Calculated properties

Within derived from AMSET without the carriers' screening of phonons (r2SCAN's bands fitted to HSE06's, with spin-orbit coupling), and from the phonons' Boltzmann equation (r2SCAN), Ba₃Bi₃La (R3c) (temperature: 300) is found to have a maximum p-type thermoelectric figure of merit at 900 K (κL scaled from 300 K) of 0.91.
MgNaSb (P4/nmm) (temperature: 300) was studied in derived from AMSET without the carriers' screening of phonons (r2SCAN's bands fitted to HSE06's, with spin-orbit coupling), and from the phonons' Boltzmann equation (r2SCAN+rVV10), where its maximum p-type thermoelectric figure of merit at 900 K (κL scaled from 300 K) equals 1.01.
GeSbTe₄Y (Pnma) (temperature: 300) was studied in derived from AMSET without the carriers' screening of phonons (r2SCAN's bands fitted to HSE06's, with spin-orbit coupling), and from the phonons' Boltzmann equation (r2SCAN+rVV10), where its maximum p-type thermoelectric figure of merit at 900 K (κL scaled from 300 K) equals 1.26.
Within derived from AMSET without the carriers' screening of phonons (r2SCAN's bands fitted to HSE06's, with spin-orbit coupling), and from the phonons' Boltzmann equation (r2SCAN), As₄Sn₃ (P4̄3m) (temperature: 300) is found to have a maximum p-type thermoelectric figure of merit at 900 K (κL scaled from 300 K) of 1.71.
InLa₃Po₆ (Cmc2₁) (temperature: 300) was studied in derived from AMSET without the carriers' screening of phonons (r2SCAN's bands fitted to HSE06's, with spin-orbit coupling), and from the phonons' Boltzmann equation (r2SCAN), where its maximum p-type thermoelectric figure of merit at 900 K (κL scaled from 300 K) equals 1.16.
CoGePa (Pnma) was studied in derived from AMSET without the carriers' screening of phonons (r2SCAN's bands fitted to HSE06's, with spin-orbit coupling), and from the phonons' Boltzmann equation (r2SCAN), where its maximum p-type thermoelectric figure of merit at 900 K (κL scaled from 300 K) equals 1.58.